| compound | space group | case | method | remark | result |
|---|---|---|---|---|---|
| Ba2CaSrTe4 | P2/m | - | r2SCAN meta-GGA | - | mh* (harmonic average over directions) 0.419 m₀; ΔE_mix vs. R-3m BaSrTe2 and R-3m BaCaTe2 5.000 meV/atom |
| Bi2Ga2Hf3Ni4Zr | C2 | - | SG4 | - | mh* (harmonic average over directions) 0.568 m₀ |
| ordered AlAs0.25Sb0.75 | P3m1 | - | DFT-LDA | doubtful: the gap is so narrow that the bands may be inverted | mh* (harmonic average over directions) 0.181 m₀ |
| La2NiO6Pt | P21/c | - | GGA-PBEsol | - | mh* (harmonic average over directions) 2.714 m₀; arithmetic mean of the Voigt and Reuss shear moduli 54.34 GPa; Hill-averaged Young's modulus 147.5 GPa; maximum site-projected spin moment 1.432 μB; Poisson's ratio from the Hill-averaged bulk and shear moduli 0.357; longitudinal wave speed cL in a polycrystal 5.351 km/s |
| H2LiN | C2/c | sheet, 1 monolayer | r2SCAN+D3(BJ) | - | mh* (harmonic average over directions) 1.145 m₀ |
| BaBr2H | Pm | - | r2SCAN meta-GGA | - | mh* (harmonic average over directions) 3.653 m₀; arithmetic mean of the Voigt and Reuss shear moduli 7.34 GPa; Hill-averaged Young's modulus 19.47 GPa; Poisson's ratio from the Hill-averaged bulk and shear moduli 0.327; longitudinal wave speed cL in a polycrystal 2.649 km/s; S-wave velocity of the polycrystalline material 1.344 km/s |
| Ag4CdS4Se4Si2Zn | P1 | - | GGA-PBEsol | - | mh* (harmonic average over directions) 0.921 m₀; ΔE_mix vs. C2 Ag2ZnSiS2Se2 and C2 Ag2CdSiS2Se2 3.834 meV/atom |
| KAsSeO6 | P312 | - | MS-B86bl | doubtful | mh* (harmonic average over directions) 4.579 m₀ |
| C2LiNa3O6 | P-6m2 | - | GGA-PBEsol | doubtful | mh* (harmonic average over directions) 2.090 m₀ |
| SnSiO4 | Cc | - | r2SCAN meta-GGA | doubtful | mh* (harmonic average over directions) 3.779 m₀ |
| Ba2HfOS3 | Immm | - | TM | - | mh* (harmonic average over directions) 0.659 m₀ |
| Ge2O8SiSn | P-1 | - | r2SCAN meta-GGA | - | mh* (harmonic average over directions) 1.353 m₀; ΔE_mix vs. P21/c GeSiO4 and P21/c GeSnO4 39.33 meV/atom |
| MgO2Sr | P3121 | - | HSEsol | - | mh* (harmonic average over directions) 3.027 m₀; arithmetic mean of the Voigt and Reuss shear moduli 42.61 GPa; Hill-averaged Young's modulus 111.8 GPa; elastic stiffness coefficient c11 165.8 GPa; elastic stiffness coefficient c12 84.03 GPa; elastic stiffness coefficient c13 61.36 GPa |
| GaInSeTe | P63mc | - | MS1 | - | mh* (harmonic average over directions) 0.262 m₀ |
| AlGa3Li4Se8 | I-4m2 | - | GGA-PBEsol | doubtful | mh* (harmonic average over directions) 0.687 m₀ |
| ordered Cs0.2K0.8H | C2/m | - | r2SCAN+SOC | - | mh* (harmonic average over directions) 1.671 m₀ |
| AgAuN2O6 | P2 | - | DFT-LDA | doubtful | mh* (harmonic average over directions) 2.174 m₀ |
| O3-nickel dioxide | - | sheet, 1 monolayer | LAK | - | mh* (harmonic average over directions) 3.417 m₀ |
| As3BiIr4S4 | R3 | - | GGA-PBEsol | - | mh* (harmonic average over directions) 0.501 m₀; arithmetic mean of the Voigt and Reuss shear moduli 104.1 GPa; Hill-averaged Young's modulus 260.5 GPa; highest phonon frequency at q = 0 for the cell used in the calculation 400.2 cm-1; ΔE_mix vs. P213 IrBiS and P213 IrAsS 51.82 meV/atom; Poisson's ratio from the Hill-averaged bulk and shear moduli 0.252 |
| In2N3Sc | P3m1 | - | TASK | doubtful | mh* (harmonic average over directions) 0.730 m₀ |
| Ba2H2S | P-3m1 | - | DFT-LDA | - | mh* (harmonic average over directions) 0.584 m₀ |
| Na2SSb2Se3 | Pm | - | TASK | doubtful | mh* (harmonic average over directions) 0.922 m₀ |
| ordered WS1.5Te0.5 | C2/m | - | r2SCAN+D3(BJ) | - | mh* (harmonic average over directions) 0.791 m₀ |
| AlGa2InP2Sb2 | P1 | - | PBEsol+D3(BJ) | - | mh* (harmonic average over directions) 0.144 m₀ |